formula; space group; case; method; result
BaPtZn3; Cmc21; -; DFT-r2SCAN; D(E) averaged from about 0.2 eV below to about 0.2 eV above E_F 0.503 states/eV per atom
Mg6Rh2Pd; P-3m1; (0001) surface, 16.9 Å film; WC; D(E) averaged from about 0.2 eV below to about 0.2 eV above E_F 0.323 states/eV per atom
Ga2Cu3NiHf2 (11-20); P3m1; 10.3-Å-thick slab; r2SCAN+rVV10; D(E) averaged from about 0.2 eV below to about 0.2 eV above E_F 0.567 states/eV per atom
AlZnPd4Zr2 (10-10); P-3m1; 11.1-Å-thick slab; DFT-r2SCAN; D(E) averaged from about 0.2 eV below to about 0.2 eV above E_F 0.531 states/eV per atom
Mo4Nb (0 1 0); Fmmm; 6.7-Å-thick slab; HISS; D(E) averaged from about 0.2 eV below to about 0.2 eV above E_F 0.657 states/eV per atom
InCuSc (10-10); P-62m; 6.3-Å-thick slab; vdW-DF2; D(E) averaged from about 0.2 eV below to about 0.2 eV above E_F 1.042 states/eV per atom
In2Au2La (1 0 0); I4/mmm; 4.4-Å-thick slab; vdW-DF2; D(E) averaged from about 0.2 eV below to about 0.2 eV above E_F 1.194 states/eV per atom
Sn2Ti3N5 (1 0 0); C2/m; 10.0-Å-thick slab; DFT-PBEsol; D(E) averaged from about 0.2 eV below to about 0.2 eV above E_F 0.257 states/eV per atom
FeRuLa2Si4 (0 1 0); Amm2; 8.4-Å-thick slab; DFT-PBEsol; "D(E) averaged from about 0.2 eV below to about 0.2 eV above E_F 0.768 states/eV per atom; spin polarization near the Fermi level -24.60 %; highest spin magnetic moment among all atomic sites 1.521 μB"
ordered Hf0.5Zr0.5As0.5P0.5 (11-20); P-3m1; 5.5-Å-thick slab; DFT-HSE06; D(E) averaged from about 0.2 eV below to about 0.2 eV above E_F 0.299 states/eV per atom
AlZnIr2 (1 1 0); Fm-3m; 8.5-Å-thick slab; DFT-PBEsol; D(E) averaged from about 0.2 eV below to about 0.2 eV above E_F 0.582 states/eV per atom
MoW2Ge3Si3; I4mm; -; DFT-HSE06; D(E) averaged from about 0.2 eV below to about 0.2 eV above E_F 0.062 states/eV per atom
In2Ba3Ge2; Immm; -; WC; D(E) averaged from about 0.2 eV below to about 0.2 eV above E_F 0.389 states/eV per atom
Au2RhNb2 (0 1 0); Immm; 8.0-Å-thick slab; DFT-PBEsol; D(E) averaged from about 0.2 eV below to about 0.2 eV above E_F 0.930 states/eV per atom
ZnCo4 (1 1 0); I4/m; 3.9-Å-thick slab; r2SCAN+SOC; "D(E) averaged from about 0.2 eV below to about 0.2 eV above E_F 0.789 states/eV per atom; highest spin magnetic moment among all atomic sites 1.998 μB; maximum absolute local orbital moment 0.077 μB"
orthorhombic PtSi; Pnma; -; DFT-PBEsol; D(E) averaged from about 0.2 eV below to about 0.2 eV above E_F 0.235 states/eV per atom